DFT results

At the r2SCAN level, MgLiNa2B6C6 [R3] shows a relative width of the superconducting gap distribution on the Fermi surface (r2SCAN functional) of 123 %, an intrinsic coherence length ξ0 from r²SCAN of 9 nm, a defect-free London length λL with the r2SCAN functional of 86 nm, a r2SCAN-calculated λ × mean-squared phonon energy of 5363 meV² and a r2SCAN logarithmically averaged phonon energy ħω_log of 62.1 meV. At the r2SCAN+rVV10 level, Sc3Sb2S [P-3m1] shows an atomic volume of 22 Å^3/atom. According to derived from AMSET without the carriers' screening of phonons (r2SCAN's bands fitted to HSE06's, with spin-orbit coupling), and from the phonons' Boltzmann equation (r2SCAN), BaAgScTe3 [Pnma] (temperature: 300) has a peak n-type ZT at 600 K with the lattice thermal conductivity scaled from 300 K of 0.37. According to HSE06, scandium aluminate [R-3] has a ΔEf of -3.4 eV/atom. According to r2SCAN+rVV10, ZrAlTe [P4/nmm] has a ΔEf of -0.7 eV/atom. At the r2SCAN+U level, MnMgO3 [Pnma] shows a net magnetization of 0.0 μB per atom. According to PBEsol, Ir3Zr3Hf2 [P63/mcm] has a G of 49 GPa and a Young's modulus of 134 GPa. According to r2SCAN, Nb3ZrO8 [P-4m2] has a crystallographic density Dx of 5.47 g/cm³, an energy relative to competing phases of 66 meV/atom, a cohesive energy Ec of 6.94 eV/atom and a density of states at the Fermi energy of 0.15 per eV per atom. According to r2SCAN, AgUS3 [R-3] has a G of 9 GPa and a Young's modulus of 27 GPa. At the r2SCAN+U level, Cu3TaO4 [I23] shows a G of 19 GPa and a Young's modulus of 52 GPa. According to r2SCAN's bands fitted to HSE06's (with spin-orbit coupling), Bi2Y2O7 [P21] has a band gap used in the calculation (HSE06 with spin-orbit coupling) of 2.39 eV. According to r2SCAN, a (116)-oriented Cu2ThSi2 surface [I4/mmm] has a surface energy σ of 1.5 J/m2. At the r2SCAN+U level, Mo2FeO4 [I41/amd] shows a ΔEf of -1.8 eV/atom. According to r2SCAN, Pb3TlCa4 [R-3m] has a hyperbolic bandwidth of 0.00 eV, a CIE 1976 a,b chroma of 25, a CIELAB L* of 84, a redness (a*) of 1, a b* color value (+ yellow, − blue) of 25 and a lowest plasma energy Ep over electric-field directions of 6.50 eV. According to r2SCAN, PbNb5Ti2Zr2 [P4/mmm] has a net magnetization of 0.0 μB per atom. According to Boltzmann equation in PET-MAD, on a structure that the potential relaxed and DFT didn't, Al2RbGeAs [P3m1] (temperature: 300) has a mean free path above which phonons carry half of the heat at 300 K (Boltzmann transport, machine-learned potential) of 16.4 nm, a κ_lat (a axis, 300 K, MLIP-BTE) of 4.16 W m⁻¹ K⁻¹, a BTE-calculated LTC along the b axis at 300 K using a machine-learning force field (MLFF) of 4.16 W m⁻¹ K⁻¹ and a c-axis lattice thermal conductivity at 300 K from the Boltzmann transport equation with a machine-learned potential of 1.79 W m⁻¹ K⁻¹. At the r2SCAN+U level, a (110)-oriented strontium manganite surface [Pm-3m] shows an ionization energy of 6.5 eV. According to G0W0 with spin-orbit coupling, HgGeS [P21/m] has a calculated energy band gap of 0.8 eV. At the HSE06 level, Hf2PtCaO6 [Cmmm] shows a calculated energy band gap of 2.5 eV. At the Ziman's formula (on r2SCAN's electron-phonon coupling, with PBEsol's spin-orbit correction) level, Ge2Te3 [P-31m] shows a (1/ρ)(dρ/dT) of the phonon-limited resistivity at 300 K in r2SCAN with any SOC correction of 0.344 % per K. At the isotropic Eliashberg theory in r2SCAN level, Sc4Se3S [R-3m] (spin-orbit: if heavy) shows a superconducting critical temperature Tc from the isotropic Eliashberg equations of 2.8 K. According to HSE06, AgGa3As2S2 [Pmc21] has a ΔEf of -0.5 eV/atom. At the r2SCAN level, a (0001)-oriented hexagonal pentatitanium trisilicide surface shows a work function Φ of 3.2 eV. Experiment gives Ti5Si3 (P63/mcm) a work function of 3.71 eV. At the r2SCAN with the coupling to phonons level, SmAgBi2 [P4/nmm] shows a r2SCAN Sommerfeld coefficient of 3.99 mJ/(mol K²).